DFT results

InScCaMg (space group F-43m) / SG4 / K0: 47 GPa
Y2AgSi (space group Amm2) / PBEsol / K0: 80 GPa
InZnAg (space group F-43m) / HSE06 / K0: 58 GPa
AlAgSeTe (space group Cc) / PBEsol / K0: 55 GPa
YKTe2 (space group P-3m1) / PBEsol / K0: 30 GPa
KSbS2 (space group P-3m1) / LDA / K0: 47 GPa
Au2P2Se3O (space group Cm) / HSE06+D3(BJ) / K0: 41 GPa
VWGe2Si2 (space group P4mm) / PET-OMAD-S (machine-learned potential) / K0: 176 GPa
Ga2S2Te (space group I41md) / PET-OMAD-S (machine-learned potential) / K0: 28 GPa
K2Mg3SnP4 (space group C222) / PBEsol / K0: 25 GPa
TaZrSi (space group Imma) / PBEsol / K0: 167 GPa
ordered Cs1.5Rb0.5AuP (space group Pm) / PBEsol / K0: 20 GPa
CaSF6 (space group C2) / PET-MAD-S 1.6+D3(BJ) (machine-learned potential) (remark: doubtful: it relaxed to a cell whose proportions differ from the given one's by over 8%) / K0: 30 GPa
Ba4Zn2Bi3P (space group Cm) / MACE-MPA-0 (machine-learned potential) / K0: 31 GPa
Ni2Pd5Ag3 (space group Pm) / SevenNet-0 (machine-learned potential) / K0: 137 GPa
Zn3CdS2Se2 (space group Cm) / vdW-DF2 / K0: 48 GPa
LuCuOS (space group Cmme) / PBEsol / K0: 97 GPa
InTi3 (space group Pm-3n) / r2SCAN / K0: 115 GPa
VMoS2Se2 (space group P-6m2) / r²SCAN+D3(BJ) / K0: 49 GPa
NiMnP4 (space group P2/m) / HSE06 / K0: 181 GPa
Al3Ru4Ge (space group Pmmm) / PBEsol / K0: 227 GPa
AlPdRhZr (space group I-4m2) / PBEsol / K0: 180 GPa
Au2CuIr6Ta3 (space group Immm) / PBEsol / K0: 295 GPa
AuSr2N (space group R-3m) / PBEsol / K0: 49 GPa